Computed values

Formula & Symmetry & System & Functional & Remark & Result \\
\hline
rubidium nickel tribromide (RbNiBr3) & #194 & (11-20) surface plane, film thickness 7.2 Å & r2SCAN & not the ground state & ionization potential 6.06 eV \\
NbWSSe3 & #31 & nanosheet, 3L & r2SCAN & doubtful & work function 5.67 eV \\
La2PTe & R-3m & I substituting for Te, 1 in 7 & r²SCAN+SOC & - & density of states within about 0.4 eV of the Fermi level 0.423 states/eV per atom \\
ditantalum nitride (Ta2N) & #162 & (11-20) surface plane, film thickness 10.5 Å & PBEsol & - & density of states within about 0.2 eV of the Fermi level 0.565 states/eV per atom \\
HfRe3S4Te4 & #160 & neutral interstitial Hf, cell size N_atoms = 24 & r²SCAN+rVV10 & - & density of states within about 0.4 eV of the Fermi level 0.347 states/eV per atom \\
Ba2MgS2I2 & I4/mmm & (100) surface, 9.9 Å film & WC & - & calculated band gap 2.51 eV \\
CsLiTeBr4Cl2 & #5 & - & SevenNet-l3i5+D3(BJ) (machine-learned potential) & - & bulk modulus 14 GPa \\
Ca2CuN2 & I4/mmm & Cd substituting for Cu, 1 in 9 & HSE06 & - & density of states within about 0.4 eV of the Fermi level 0.415 states/eV per atom \\
Sr3SeTe2 & #164 & neutral interstitial Se, 24-atom supercell, elemental reference states & MACE-MPA-0 (machine-learned potential) & - & formation energy 0.97 eV \\
MoVS3Se & #1 & Sb dopant on a Mo site (next to 4 S and 2 Se), site fraction 1/4 & TASK & - & density of states within about 0.4 eV of the Fermi level 0.448 states/eV per atom \\
FeCoSb4 & #10 & neutral Fe-on-Sb antisite defect (next to 2 Co and 1 Fe), cell size N_atoms = 24 & MS0 & - & density of states within about 0.4 eV of the Fermi level 0.338 states/eV per atom; spin polarisation near the Fermi level -10.00 %; net spin moment of the cell 9.531 μB; largest spin moment on one atom 3.075 μB \\
SrCaAuAl(110) slab & #38 & film thickness 9.4 Å & PBEsol & - & density of states within about 0.2 eV of the Fermi level 0.818 states/eV per atom \\
TlCoF6 & #148 & Ge dopant on a Tl site, site fraction 1/4 & vdW-DF2 & doubtful: the run may have ended in a false, metastable or unconverged electronic or spin state & density of states within about 0.4 eV of the Fermi level 0.590 states/eV per atom; spin polarisation near the Fermi level -37.81 %; net spin moment of the cell 11.49 μB; largest spin moment on one atom 2.565 μB \\
Cd2Cu3Si & #194 & - & PBEsol & - & calculated band gap 0.00 eV \\
Fr2NaAsBr6 & #225 & - & GAM & - & calculated smallest direct gap 2.689 eV \\
CsAuS2 & #127 & - & LDA & - & mean electron effective mass 0.56 electron masses \\